Compound & Symmetry & Theory & Result \\
\hline
Zr$_{2}$AuGa & P4/mmm, No. 123 & r²SCAN & m(Zr) 0.14 μ_B \\
RaCoTeO$_{6}$ & C2, No. 5 & r2SCAN+U & Néel temperature 3.8 K; molecular-field ordering temperature 5.5 K; Curie-Weiss temperature θ$_{CW}$ -3.5 K; magnon bandwidth 3.5 meV; maximum magnon velocity v$_{max}$ 1.5 km s⁻¹; lowest spin-wave speed c$_{min}$ 0.66 km s⁻¹ \\